Calculated properties

## (100) orthorhombic BiCoO₃ surface (Pnma), on: cation
r2SCAN+U results
cation-site NH₃ adsorption energy: -0.86 eV

## (100) monoclinic AlV₃O₉ surface (C2/c), on: cation, u: V 0
r2SCAN+U with 0 eV on V results
cation-site NH₃ adsorption energy: -1.73 eV

## (101) monoclinic CuMg₂V₂O₈ surface (P2₁/c)
r2SCAN+U results
cation-site NH₃ adsorption energy: -1.36 eV

## (101) monoclinic Li₄Ni₂Fe₅O₁₂ surface (P2₁)
r2SCAN+U results
cation-site NH₃ adsorption energy: -0.96 eV

## (110) orthorhombic Ba₂Sc₂O₅ surface (Ima2), on: cation
DFT-r2SCAN results
remark: with the NH3 split
cation-site NH₃ adsorption energy: -1.63 eV

## (011̄2) trigonal BaCoO₂ surface (P3₁21)
r2SCAN+U results
remark: with the NH3 split
cation-site NH₃ adsorption energy: -1.11 eV

## NaCaAsO4 (Pnma), (100) surface, on: cation
DFT-r2SCAN results
cation-site NH₃ adsorption energy: -1.10 eV

## (310) cubic TiV₂O₄ surface (Fd3̄m)
r2SCAN+U results
cation-site NH₃ adsorption energy: -1.44 eV

## (110) MgAl₂O₄ spinel surface, on: cation
DFT-r2SCAN results
cation-site NH₃ adsorption energy: -1.69 eV

## (101̄) monoclinic Ti₂VO₅ surface (C2/c)
r2SCAN+U results
remark: with the NH3 split
cation-site NH₃ adsorption energy: -2.05 eV

## (111) double perovskite Ba₂NiWO₆ surface
r2SCAN+U results
remark: with the NH3 split
cation-site NH₃ adsorption energy: -0.82 eV

## LuVO3 (Pnma), (121) surface
r2SCAN+U results
cation-site NH₃ adsorption energy: -1.40 eV

## (100) monoclinic Ca₃Mo₂O₇ surface (Cc)
r2SCAN+U results
cation-site NH₃ adsorption energy: -0.79 eV

## Ni2GeO4 (Fd-3m), (100) surface
r2SCAN+U results
remark: with the NH3 split
cation-site NH₃ adsorption energy: -1.67 eV

## (100) orthorhombic CaMnO₃ surface (Pnma)
r2SCAN+U results
remark: with the NH3 split
cation-site NH₃ adsorption energy: -1.35 eV

## (010) monoclinic Y₂W₂O₇ surface (C2/m)
r2SCAN+U results
cation-site NH₃ adsorption energy: -1.58 eV

## (111) monoclinic PbZrO₄ surface (P2/c), on: cation
DFT-r2SCAN results
cation-site NH₃ adsorption energy: -1.62 eV

## inverse trirutile Cr2WO6 (P42/mnm), (110) surface, on: cation, u: Cr 0 W 0
r2SCAN+U with 0 eV on Cr and 0 eV on W results
remark: with the NH3 split
cation-site NH₃ adsorption energy: -2.08 eV

## (104̄) Magnéli phase V₉O₁₇ surface
r2SCAN+U results
cation-site NH₃ adsorption energy: -1.71 eV

## (0001) rhombohedral Sm₆NpO₁₂ surface (R3̄)
DFT-r2SCAN results
cation-site NH₃ adsorption energy: -0.74 eV

## (110) C2/c FeSiO₃ clinopyroxene surface
r2SCAN+U results
cation-site NH₃ adsorption energy: -1.00 eV

## (113̄) monoclinic Y₂MnFeO₆ surface (P2₁/c)
r2SCAN+U results
cation-site NH₃ adsorption energy: -1.17 eV

## (101) monoclinic CaV₃O₈ surface (C2/m)
r2SCAN+U results
cation-site NH₃ adsorption energy: -1.45 eV

## MgZrO3 (R3c), (11-20) surface
DFT-r2SCAN results
cation-site NH₃ adsorption energy: -1.23 eV

## (112) tetragonal ZrWO₄ surface (I4₁/amd)
r2SCAN+U results
cation-site NH₃ adsorption energy: -1.20 eV

## (100) triclinic Ba₃Ga₄O₉ surface (P1̄)
DFT-r2SCAN results
cation-site NH₃ adsorption energy: -0.92 eV

## (100) orthorhombic VO surface (Pmmn), on: cation
r2SCAN+U results
remark: with the NH3 split
cation-site NH₃ adsorption energy: -1.97 eV

## (111) cubic MgMo₂O₄ surface (Fd3̄m)
r2SCAN+U results
cation-site NH₃ adsorption energy: -1.65 eV

## (010) orthorhombic MnPO₄ surface (Pnma), on: cation
r2SCAN+U results
cation-site NH₃ adsorption energy: -1.25 eV

## (111) cubic Lu₂O₃ surface, on: cation
DFT-r2SCAN results
cation-site NH₃ adsorption energy: -0.95 eV

## (0001) hexagonal LiTaO₂ surface (P6₃/mmc)
DFT-r2SCAN results
cation-site NH₃ adsorption energy: -0.61 eV

## (022̄1) rhombohedral Bi₂FeGaO₆ surface (R3), on: cation
r2SCAN+U results
cation-site NH₃ adsorption energy: -1.13 eV